Computed values

tetragonal Zn3MnFe8O16 (zinc manganese iron oxide) (#115) by r2SCAN+U => free path beyond which half of the heat is carried at 300 K by the Boltzmann equation in r2SCAN+U 167.7 nm, share of the heat-carrying phonons' scattering that is by four-phonon collisions at 300 K by the Boltzmann equation in r2SCAN+U 4.7 %